We ran r2SCAN on ordered MgS₀.₂Se₀.₈ (Immm, orthorhombic) (at 8 gigapascals) and found that its lowest optical phonon at the zone centre (negative if imaginary) is 102.8 cm⁻¹, its mean lattice thermal conductivity at 300 K is 13.81 W/(m K) and its mean lattice thermal conductivity at 300 K with a single isotope of each element is 14.29 W/(m K).

We ran r2SCAN on ordered Cd₀.₅Mg₀.₅S₀.₇₅Se₀.₂₅ (Pmm2, orthorhombic) and found that its formation energy is -1.21 eV/atom.